DFT results

In₅AlP₂As₄ (space group R3, No. 146) | DFT (r2SCAN) | orientationally averaged effective hole mass (harmonic average): 0.164 mₑ | highest Γ-point phonon frequency of the simulation cell: 375.0 cm^-1
Ir2P2TeS (space group P21) | DFT (PBEsol) | orientationally averaged effective hole mass (harmonic average): 0.464 mₑ | isotropic shear modulus μ (Hill approximation): 112.2 GPa | VRH-averaged elastic modulus E: 280.6 GPa | highest Γ-point phonon frequency of the simulation cell: 431.3 cm^-1 | ΔH_mix relative to IrPTe (P213) and IrPS (P213): 91.47 meV/atom | isotropic Poisson ratio (VRH): 0.250
MgSiPAs (space group I2₁2₁2₁, No. 24) | LDA+SOC | orientationally averaged effective hole mass (harmonic average): 0.274 mₑ
SrTiIrGa (space group F-43m) | DFT (PBEsol) | orientationally averaged effective hole mass (harmonic average): 0.396 mₑ | isotropic shear modulus μ (Hill approximation): 15.31 GPa | VRH-averaged elastic modulus E: 44.01 GPa | stiffness matrix element C11: 165.0 GPa | stiffness matrix element C12: 94.64 GPa
BaSr₃Mg₂Sb₄ (space group Cm, No. 8) | DFT (r2SCAN) | orientationally averaged effective hole mass (harmonic average): 0.393 mₑ
In₂GeS (space group I4̄2d, No. 122) | DFT (r2SCAN) (remark: doubtful) | orientationally averaged effective hole mass (harmonic average): 0.095 mₑ
RbLi₂AsBr₆ (space group R3̄, No. 148) | DFT (r2SCAN) | orientationally averaged effective hole mass (harmonic average): 2.535 mₑ
Hg₂MoWO₈ (space group C2, No. 5) | r2SCAN+D3(BJ) | orientationally averaged effective hole mass (harmonic average): 2.768 mₑ | highest Γ-point phonon frequency of the simulation cell: 934.1 cm^-1 | ΔH_mix relative to HgWO₄ (C2/c) and HgMoO₄ (C2/c): -0.483 meV/atom